First-principles data

compound, symmetry, theory, remark, effective mass of electrons [mₑ]
Cs5AgO2Te, P4/mmm, GAM, -, 0.47
potassium lutetium bromide K3LuBr6, C2/m, rev-vdW-DF2, -, 0.37
MgCdZn2Te2Se2, C2, DFT (PBEsol), doubtful: the cell isn't fully relaxed, 0.09
Th4N4I3Br, I4mm, EV93, -, 0.97
silver cadmium gallium telluride AgCd2GaTe4, I-42m, optPBE-vdW, doubtful: the gap is so narrow that the bands may be inverted, 0.03
Ge2BiGaTe5, Cm, rev-vdW-DF2, doubtful: the gap is so narrow that the bands may be inverted, 0.20
MgB2GeO6, R-3, DFT-LDA, -, 1.02
ZnAlAsSe, R3m, r2SCAN-L, -, 0.14
barium lead tin telluride BaPb2SnTe4, P4/mmm, mBEEF, -, 0.15
ZrHf2SSe5, P3m1, DFT (PBEsol), -, 0.50
Pb3HgSn2S6, C2/m, DFT (r2SCAN), doubtful, 0.19
magnesium metagermanate (MgGeO3), P21/m, LMBJ, -, 0.52